DFT results

At the hybrid DFT (HSE06) level, tetragonal Sr2Cu2CoO2Se2 (No. 139) shows a maximum spin magnetic moment on a single atom of 2.698 μ_B. At the HSE06+D3(BJ) level, a neutral S vacancy (next to 1 Ta and 2 Ti) in TiSnTaS6 (Cm) (27-atom cell, from the pure elements) (remark: doubtful: it includes the strain energy of another functional's geometry) shows an energy of formation of 3.03 eV. According to PET-OMAD-S (machine-learned potential), HfZr3Ti4N8 (R3m) has a bulk elastic modulus of 249 GPa. At the GAM level, tellurium on the antimony site (next to 4 Al) in orthorhombic GaAl3Sb4 (No. 38) (1 in every 16 substituted) (remark: doubtful: it includes the strain energy of another functional's geometry) shows a substitution energy E_sub of 0.64 eV. According to PET-OMAD-S (machine-learned potential), the (10-10) face of trigonal Ir5Pd (No. 164) (4.7 Å thick film) has a surface energy per unit area of 2.86 J/m^2. According to revTPSS, trigonal Sn3Si11C2 (No. 156) has a mean density of states in a window of roughly ±0.4 eV centred on EF of 0.136 states/eV per atom. At the DFT (r2SCAN) level, the (100) face of tetragonal InAl4Sb5 (No. 119) (8.8 Å thick film) shows an IP of 5.00 eV. At the DFT (r2SCAN) level, hexagonal Ta2VMn3 (No. 194) (remark: doubtful) shows an a of 4.994 angstrom, a c-axis lattice parameter of 7.807 angstrom, a crystal density of 11.38 g/cm³, a mean NN distance of 2.564 angstrom and a Mn–neighbour distance averaged over the 12 closest atoms of 2.675 angstrom. According to DFT (r2SCAN), a neutral vacant zinc site in tetragonal MgLa4Zn (No. 123) (24-atom simulation cell) has a mean density of states in a window of roughly ±0.4 eV centred on EF of 1.210 states/eV per atom. At the PBEsol+U level, orthorhombic BaPbTiSnO6 (No. 47) (remark: doubtful: the cell and its end members may not have kept one structure) shows an alloy formation enthalpy from the P4/mmm parent compounds Ba2TiSnO6 and Pb2TiSnO6 of 1.043 meV/atom. At the hybrid DFT (HSE06) level, Ir4Rh (R-3m) (remark: doubtful: it includes the strain energy of another functional's geometry) shows a formation energy from the elements of 0.00 eV/atom. At the WC level, K2RbTlCd2Si2S8 (P222) (remark: doubtful: it includes the strain energy of another functional's geometry) shows an alloy formation enthalpy from the I222 parent compounds KTlCdSiS4 and KRbCdSiS4 of 1.259 meV/atom. According to DFT (LDA), Ge5S6 (C2/m) (remark: doubtful: it includes the strain energy of another functional's geometry) has a formation energy from the elements of -0.36 eV/atom. At the optPBE-vdW level, a (100)-oriented slab of Zr2ZnIn (~11 Å slab cut parallel to {110} of the tetragonal parent structure, with Sn occupying the outermost In sites) shows a work function of 4.01 eV. At the r2SCAN+D3(BJ) level, monoclinic GeAsSe (No. 12) shows a formation energy from the elements of -0.14 eV/atom. At the DFT (PBEsol) level, the (001) face of triclinic ZnVO3 (No. 2) (15.0 Å thick film) shows a maximum spin magnetic moment on a single atom of 0.815 μ_B. According to DFT (r2SCAN), tetragonal CuZn8 (No. 139) has a mean density of states in a window of roughly ±0.2 eV centred on EF of 0.309 states/eV per atom. At the N12-SX level, MgHg4STe4 (I-4m2) shows a theoretical minimum direct energy gap of 0.473 eV. At the DFT (r2SCAN) level, a neutral Al vacancy (site 2 of 3) in Al3B2N5 (R3m) (40-atom cell, from the pure elements) shows an energy of formation of 8.12 eV. According to MVS, a neutral aluminum-on-rhodium antisite defect in hexagonal Mg2RhAl3 (No. 194) (36-atom simulation cell) has a mean density of states in a window of roughly ±0.4 eV centred on EF of 0.292 states/eV per atom. As measured, NiSi (Pnma) has a work function of 4.82 eV. At the DFT (r2SCAN) level, the (001) face of B20 nickel monosilicide (8.9 Å thick film) shows a work function of 4.80 eV. According to DFT (r2SCAN), tellurium on the antimony site (site 3 of 3) in orthorhombic GaAl5As3Sb3 (No. 25) (1 in every 6 substituted) has an a of 4.185 angstrom, a lattice parameter b of 4.190 angstrom, a c-axis lattice parameter of 17.86 angstrom, a mean dopant-site bond length (CN = 4) of 2.725 angstrom and an atomic volume change ΔΩ/Ω0 of 0.571 %. At the BEEF-vdW level, the (100) face of tetragonal ZrTa2WC4 (No. 119) (11.2 Å thick film) (remark: doubtful: it includes the strain energy of another functional's geometry) shows a surface energy per unit area of 1.46 J/m^2. According to hybrid DFT (HSE06), a neutral Al-on-As antisite (site 1 of 3) in Ga2Al4As3Sb3 (Pm) (24-atom cell) has a theoretical largest gap near EF of 0.515 eV and a theoretical energy separation between the highest filled and lowest empty states of 0.000 eV.